We ran DD-RSH-CAM on Si on O's site in hexagonal La2O3 (space group P-3m1) (on the 2d site with 4 La + 3 O neighbours at a mean 2.60 Å) and found that its distance from the Si atom to its nearest neighbour, O (charge +6) is 1.61 Å, its displacement of the Si atom from the lattice site (charge +6) is 0.79 Å, its distance from the Si atom to its nearest neighbour, O (charge +5) is 1.61 Å, its displacement of the Si atom from the lattice site (charge +5) is 0.80 Å, its distance from the Si atom to its nearest neighbour, O (charge +4) is 1.68 Å and its displacement of the Si atom from the lattice site (charge +4) is 0.78 Å.
When Si on Ti's site in rutile TiO2 (space group P42/mnm) is calculated with DFT-r2SCAN, the distance from the Si atom to its nearest neighbour, O (charge +2) is 1.70 Å, the displacement of the Si atom from the lattice site (charge +2) is 0.25 Å, the distance from the Si atom to its nearest neighbour, O (charge +1) is 1.79 Å, the displacement of the Si atom from the lattice site (charge +1) is 0.06 Å, the distance from the Si atom to its nearest neighbour, O (charge 0) is 1.79 Å and the displacement of the Si atom from the lattice site (charge 0) is 0.00 Å.
When substitutional Si on the O site (Si$_\text{O}$) in ZnInGaO$_4$ (space group R3m, no. 160) (on the 3a site with 1 Zn + 3 In neighbours at a mean 2.13 Å) is calculated with DD-RSH-CAM (remark: this charge state isn't settled), the distance from the Si atom to its nearest neighbour, O (charge +6) is 1.61 Å, the displacement of the Si atom from the lattice site (charge +6) is 2.35 Å, the distance from the Si atom to its nearest neighbour, O (charge +4) is 1.61 Å, the displacement of the Si atom from the lattice site (charge +4) is 3.09 Å, the distance from the Si atom to its nearest neighbour, O (charge +2) is 1.62 Å and the displacement of the Si atom from the lattice site (charge +2) is 2.40 Å.